Simulation summary

HSE06 hybrid DFT predicts that KHBr₂ (space group #140) has a calculated band gap of 5.7 eV. DFT (PBEsol) predicts that V₃RuN (space group #221) has a Poisson's ratio (Hill average) of 0.352, a longitudinal speed of sound in a polycrystal of 7.176 km/s, a transverse speed of sound in a polycrystal of 3.433 km/s and an elastic Debye temperature of 507.5 K.